Simulation summary

Cd5Se2Te3 in Imm2, (100) surface, 6.7 Å film
functional: r2SCAN meta-GGA
E_vac − E_CBM: 3.76 eV

GaCuTe2, (110) slab, with a thickness of about 8 Å
functional: DFT-LDA
E_vac − E_CBM: 3.99 eV

LaFI2 in P6_3/mmc, hexagonal, nanosheet, 2 monolayers
functional: rVV10
E_vac − E_CBM: 3.93 eV

Cu2TeCl6, nanosheet
functional: HSE12s
E_vac − E_CBM: 4.35 eV

GaAl3N2P2 in Cm, (010) surface, 3.5 Å film
functional: DFT-LDA
E_vac − E_CBM: 3.22 eV

GaSe, sheet
functional: DFT (PBEsol)
E_vac − E_CBM: 3.92 eV

MoTa2Si2 in P4/mbm, tetragonal, (100) face, 6.5 Å thick layer
functional: DFT (PBEsol)
E_vac − E_CBM: 4.47 eV

Pb2Mg2Se3Te in P1, triclinic, (010) face, 4.2 Å thick layer
functional: HSE06 hybrid DFT
E_vac − E_CBM: 2.83 eV